DFT results

formula  system  theory  remark  quadrupole coupling C_Q of ²H [MHz]  field-gradient asymmetry η
low-density amorphous InGaZnO4 (5.53 g/cm³)  H atom (neighbours Ga at 1.57 Å (which has 3 O); nearest O at 2.61 and 2.75 Å) at an O vacancy holding one H (charge -1; as H on metal; the missing O was bonded to 2 In and 1 Ga; nearest metals In at 1.9 Å, Ga at 1.9 Å, In at 2.1 Å, Zn at 3.9 Å and Zn at 3.9 Å)  HSE06 on r2SCAN geometries  such values missed their lab check, which had only other elements; a learned potential made the glass; metals trap two of the electrons, and in HSE06 such forms are almost never as stable as charge +1  0.073  0.07